Calculated properties

(101) surface of α-cristobalite SiO₂ with 4.9 Q³ silanols/nm², band of the Mo-O stretch of O bonded to Mo and Si (mixed with the Si-O stretch of O bonded to Mo and Si; one mode per cell) at the reacting site before the step O-MoCl4* + H2S → O-MoCl3(SH)* + HCl (earlier: MoCl5 binds at O-H and loses Cl as HCl), 1.6 nm² cell; rev-vdW-DF2; mean length of the bonds involved in the stretch 1.803 Å